{"compound": "low-cristobalite SiO2 (101) facet terminated by single silanols at 4.9/nm²", "system": "O atom (in Cl2OV; bonded to V; accepting an H bond from O) of the adsorbed product of the step O-H* + VOCl3 → O-VOCl2* + HCl, 0.61 nm⁻² coverage", "method": "r²SCAN ΔSCF on r²SCAN+rVV10 geometries", "remark": "its lab check passed, but had no case like this; the product may have lower forms", "O 1s core-electron binding energy (CEBE) from the adsorbate-free substrate's vacuum level on a scale anchored to one measured line [eV]": 537.69, "O 1s BE shift from the substrate signal [eV]": -0.29, "initial-state O 1s chemical shift referenced to the substrate signal [eV]": 1.16, "relaxation contribution to the O 1s chemical shift with respect to the substrate peak [eV]": -1.45}
{"compound": "HfO2(-111) (monoclinic, hydroxylated, 2.3 terminal OH nm⁻² + 2.3 bridging OH nm⁻²)", "system": "O atom (in ClMoO2; bonded to Mo, and to Hf of the surface; one of 2 alike) of the adsorbed product of the step O-H* + MoO2Cl2 → O-MoO2Cl* + HCl, 0.76 nm⁻² coverage", "method": "PBEsol ΔSCF on r²SCAN+rVV10 geometries", "remark": "its lab check passed, but had no case like this; the product may have lower forms", "O 1s core-electron binding energy (CEBE) from the adsorbate-free substrate's vacuum level on a scale anchored to one measured line [eV]": 536.04, "O 1s BE shift from the substrate signal [eV]": 0.69}
{"compound": "clean α-Al2O3(0001) slab", "system": "surface O atom (bonded to 2 Al, and to Si of the adsorbate; 0.2 Å above the adsorbate-free surface's top heavy atom) beside reacted SiMeCl3 (split into CH3Cl2Si (on Al and O) and Cl (on Al)), 0.73 nm⁻² coverage", "method": "PBEsol ΔSCF on r²SCAN+rVV10 geometries", "remark": "its lab check passed, but had no case like this; other products may be lower", "O 1s core-electron binding energy (CEBE) from the adsorbate-free substrate's vacuum level on a scale anchored to one measured line [eV]": 537.36, "O 1s BE shift from the substrate signal [eV]": 1.90}